Simulation summary

compound	space group	theory	remark	enthalpy of formation [eV atom⁻¹]
Pd3FeCu2	P4/mmm	BLYP	-	-0.1
AlGa2BP4	P3m1	LDA	-	-0.3
ordered SnSe0.75Te0.25	Pmmm	r²SCAN	-	-0.4
BiPtTe	Pmn2_1	vdW-DF-cx	-	-0.2
B1 BeTe	-	rSCAN	-	0.1
ordered Cd0.25Zn0.75S	Pmm2	GGA-PBEsol	-	-0.8
BiCa2Br	R-3m	r2SCAN+D3(BJ)	doubtful: it includes the strain energy of another functional's geometry	-1.6
AlGaCdSe3Te	P1	r2SCAN+rVV10+SOC	doubtful: it includes the strain energy of another functional's geometry	-0.7